First-principles data

α-quartz SiO2(10-10) with 7.6 vicinal silanols per nm², O atom (bonded to O and Si of the surface) of adsorbed atomic O, adsorbed at an areal density of 0.76/nm² by r2SCAN ΔSCF on r2SCAN+rVV10 geometries (remark: not checked against measurements; at best metastable, as a reacted form is lower; a bond of the surface opens) → ΔBE_initial(O 1s) vs. O bonded to 2 H in H2O(g) 2.24 eV